[r²SCAN+rVV10] trigonal CaCd₂P₂(0001)/cubic CdS(111)A interface: work of separation (WoS) = 0.995 J/m2, d_min (film–substrate) = 2.67 Å, interface dipole potential = -0.327 eV
[r²SCAN+rVV10] P21/c Co2Al9(101) on P63/mmc Ti(0001), fit 2: work of separation (WoS) = 3.92 J/m2, d_min (film–substrate) = 2.08 Å, contact potential = -0.413 eV
[r²SCAN+rVV10] hexagonal SrPd₅(0001)/tetragonal La₂Pd₂O₅(110) interface (remark: this method failed a lab check: work of separation): work of separation (WoS) = 1.80 J/m2
[r²SCAN+rVV10 with HSE06 band edges] cubic SnF₃(111)/hexagonal PbI₂(0001) [4H polytype] stack: barrier height for holes going from the film to the substrate = -0.865 eV, barrier height for electrons going from the substrate to the film = 0.908 eV
[r²SCAN+rVV10 with HSE06 band edges] orthorhombic perovskite CaMnO₃(010)/tetragonal K₂HgO₂(001) stack: barrier height for holes going from the film to the substrate = 0.537 eV, barrier height for electrons going from the substrate to the film = -0.839 eV
[DFT-r2SCAN] B2 MnNi [No. 221], (111) surface plane: surface energy σ = 2.3 J/m2
[r²SCAN+rVV10 with HSE06 band edges] low-BaSi₂O₅(100) contacted by fcc Cu(111) (remark: this method failed a lab check: a barrier's change between two metals on one substrate): φ_Bn = 3.02 eV, φ_Bp = 3.66 eV
[QSGW with the vertex] spinel Ga₂O₄Zn: QP energy gap at the vertex-corrected QSGW level = 5.96 eV, minimum direct band gap from QSGW with vertex corrections = 6.17 eV
[r²SCAN+rVV10] 2D heterostructure SnO/MoSSe: interface binding energy = 13.4 meV Å⁻², vdW gap width = 3.76 Å, interface dipole energy = -0.0694 eV
[r²SCAN+rVV10] cubic PtP₂(110)/orthorhombic CaSnO₃(001) interface, fit 2: work of separation (WoS) = 1.94 J/m2, d_min (film–substrate) = 1.54 Å, interface dipole potential = 0.781 eV
[r²SCAN+rVV10] rhombohedral NiS(101̄1)/tetragonal MgF₂(100) interface: d_min (film–substrate) = 2.17 Å, interface dipole potential = 0.321 eV
[r²SCAN+rVV10] hexagonal SrAg₅(112̄1)/hexagonal BaAg₅(112̄1) interface: work of separation (WoS) = 1.91 J/m2, d_min (film–substrate) = 2.80 Å, contact potential = 0.304 eV